Computed values

formula  symmetry  case  method  remark  result
Li2ZnMnO4  P-6m2  -  PET-OMat-S (machine-learned potential)  -  atomic volume 10.6 Å^3/atom
AgGaSSe  -  atomically thin sheet  DFT (PBEsol)  -  average nearest-neighbor distance 2.415 Å; separation of the outermost nuclei along the surface normal 4.020 Å; length of lattice vector a 3.940 Å; mean distance d_avg of the 4 nearest atoms from the Ag site 2.361 Å
SnSiC2  No. 186  -1.5% axial strain along [0001] at fixed cross-section  DFT (PBE)  without LO-TO splitting  highest optical phonon frequency at Γ 880 1/cm
LuNbP2I2  No. 6  +3% isotropic strain within the (100) plane  DFT-LDA  -  computed lowest direct band-gap energy E_dir 1.102 eV
Pt5Ni3  No. 35  -  EAM (force field)  -  atomic volume 13.3 Å^3/atom
SnCdS2  No. 166  -  MACE-MPA-0 (machine-learned potential)  -  atomic volume 22.9 Å^3/atom
CdZn4O5  No. 44  -  DFT (PBEsol)  -  computed Eg 0.26 eV
W4SeTe7  P3m1  -1% uniaxial strain along [1-100]  rev-vdW-DF2  doubtful  harmonic mean of the directional hole effective masses 1.455 m0
Cs2ClBr  No. 225  -  DFT (PBE)  doubtful: it includes the strain energy of another functional's geometry  formation energy -1.89 eV/atom
In2MgPb  No. 194  at the lattice parameters of Na2MgPb  DFT (PBE)  doubtful: the k-mesh, or the interpolation on it, may be too coarse  N(E) within ~0.2 eV of EF 0.387 states/eV per atom
NiCO3  R-3c  +0.5% biaxial strain in the (0001) plane  SevenNet-0 (machine-learned potential)  -  strain energy 0.403 meV atom⁻¹; ⟨σ∥⟩ (tension positive) 1.391 GPa
LiO4I  No. 88  -  revPBE  doubtful: it includes the strain energy of another functional's geometry  formation energy -0.35 eV/atom